DFT results

1. gas-phase reaction SbMe2(tBu) → SbMe2 + tBu: a collision-limit estimate on ωB97M(2)//PBE0-D3(BJ) (remark: not checked against measurements) maximum possible log10 k∞ at 200 °C, k∞ in s⁻¹ -4.7, maximum possible log10 k∞ at 300 °C, k∞ in s⁻¹ -0.5, maximum possible log10 k∞ at 400 °C, k∞ in s⁻¹ 2.5
2. dissociative electron attachment to gas-phase GaHCl2 yielding GaCl2⁻ + H: CCSD(T)//ωB97X-D3(BJ) (remark: not checked against measurements) thermochemical threshold Eth(0 K) 0.23 eV
3. ZrVP (Pnma, #62), geometry optimized at the r²SCAN level, axis convention b < a < c: r2SCAN with spin–orbit coupling ballistic conductance per unit area across the (001) plane 0.335 ×10¹⁵ S/m², ballistic conductance per unit area across the (100) plane 0.362 ×10¹⁵ S/m², ballistic conductance per unit area across the (010) plane 0.315 ×10¹⁵ S/m², ballistic conductance per unit area across the (110) plane 0.322 ×10¹⁵ S/m², ballistic conductance per unit area across the (101) plane 0.353 ×10¹⁵ S/m², ballistic conductance per unit area across the (011) plane 0.313 ×10¹⁵ S/m²
4. the reaction SiI3OC(CH3)(CHC(CH3)(O))* → acac* + SiI3* on Si-terminated PtSi(011) (axes b < a < c), acac: acetylacetonate: harmonic transition-state theory on RPBE//rev-vdW-DF2 (remark: a pose with a barely broken bond is lower; only an estimate, as no saddle converged) base-10 logarithm of the per-site reverse rate constant in s⁻¹ at 300 °C and unit coverages -1.6
5. Mo(110) with half a monolayer of O adsorbed at three-fold hollows in a (2×1) pattern, Cl atom (bonded to 3 Mo of the surface) of reacted BCl3 (split into BCl2 (on Mo and O) and Cl (on Mo)), θ = 0.89 nm⁻²: RPBE ΔSCF on r2SCAN+rVV10 geometries (remark: not checked against measurements; other products may be lower) Cl 2p3/2 core-level shift (CLS) from Cl bound to B in gas-phase BCl3 after conversion to the vacuum scale by adding the adsorbate-free surface's work function -2.90 eV
6. amorphous SiO2 surface with a coverage of 4.1 OH/nm², etch step (*O)2Si(OH)2 + H2O(g) + H2O(g) → (*O)Si(OH)3 + *OH + H2O(g) (H2O breaking the Si-O back bond, with a second H2O as the proton's relay; once the site has reacted with 1 H2O), Si site with initial Si-O bond lengths of 1.61, 1.63, 1.63 and 1.63 Å, cleavage of the 1.63 Å bond, 1.45 nm² surface cell: r2SCAN+rVV10 (remark: one patch of a glass that a learned potential made; one site of one small amorphous model; the surface is metastable, as it has a lower form) vacuum-aligned highest occupied level of the product slab, free of gaseous products -8.38 eV, bottom of the slab's unoccupied states relative to vacuum at the end of the step, with any evolved gas removed -1.94 eV, change in outward dipole moment per cell after the reaction step and removal of any gaseous product, relative to the surface before the step -0.17 e Å
7. the gas-phase dissociation S(OH)2 → S(OH) + OH: ωB97M-V//ωB97X-D3(BJ) (remark: not checked against measurements) bond dissociation energy at 0 K 3.17 eV
8. strontium-doped ZrO2 in the polar Pca2_1 phase, Sr on 3.12% of cation sites with compensating V_O on 1.56% of O sites, (111) film, +3% biaxial strain, one Zr31SrO63 SQS: r2SCAN+rVV10 crystal volume per cation-sublattice site 35.22 Å3, mean polar off-site displacement of the anion sublattice from fluorite 0.228 angstrom, in-plane film stress, averaged over the two in-plane directions (tensile > 0) 7.5 GPa
9. amorphous In-Ga-Zn oxide (In:Ga:Zn = 2:1:1), In atom (neighbours O at 2.05, 2.11, 2.16, 2.17 and 2.18 Å; nearest metal Zn at 3.06 Å; 2.52 Å from the defect) at interstitial H (charge +1; as a hydroxyl; nearest metals In at 2.5 Å, Ga at 2.7 Å, In at 2.7 Å, In at 2.8 Å and In at 3.1 Å): HSE06 ΔSCF on r2SCAN geometries (remark: not checked against measurements; a learned potential made the glass; without the cell's charged background, about 0.2 eV higher per unit of positive charge) In 3d binding energy relative to the average for indium in the defect-free film 0.59 eV
10. SiBr3CH3 adsorbed on Si-terminated tetragonal MoSi2(112): optB88-vdW//rev-vdW-DF2 (remark: the same calculation in rev-vdW-DF2 missed its lab check on binding energies) adsorption free energy in the harmonic approximation at 200 °C and 10 Pa 0.65 eV, adsorption free energy in the harmonic approximation at 300 °C and 10 Pa 0.91 eV, adsorption free energy in the harmonic approximation at 400 °C and 10 Pa 1.16 eV
11. aqueous Si(OSiH3)2(OH)-OSiH3 + H2F3⁻ reaction (Si–O cleavage, SiO2 cluster model), 1 M etchant, 3 more waters treated explicitly, associative channel: PBE0-D3(BJ)/SMD//B3LYP-D4 (remark: this method missed its lab check) ΔGRC relative to isolated reactants (T = 25 °C) 20.1 kJ mol⁻¹, ΔG_TS1 vs. isolated reactants (Si–F bond making plus 2 H transfers, T = 25 °C) 56.2 kJ mol⁻¹, Gibbs free energy of the first intermediate (adduct) relative to the separated reactants at 25 °C 41.4 kJ mol⁻¹, ΔG of TS2 vs. separated reactants (H transfer, 25 °C) 45.1 kJ mol⁻¹, relative free energy at 25 °C of the adduct formed as the second intermediate, with the sum of the isolated reactants set to zero 42.6 kJ mol⁻¹, free energy at 25 °C of the third activated complex (cleavage of the Si-O bond) with the separated reactants taken as zero 47.5 kJ mol⁻¹
12. Ru (elemental ruthenium) (P63/mmc, #194), free-standing 0.64 nm diameter [0001] nanowire, periodic cell of 10 atoms, current parallel to the wire, at 300 K: RPBE on rescaled r2SCAN geometries (remark: not checked against measurements) G_ball 3.25 G₀, Sharvin conductance per unit cross section GSh/A 0.776 ×10¹⁵ S/m², specific ballistic conductance (G/A) divided by its bulk value 0.470, electrical conductivity normalized to the bulk value for the same constant relaxation time 0.128, majority-spin fraction of the ballistic conductance 42 %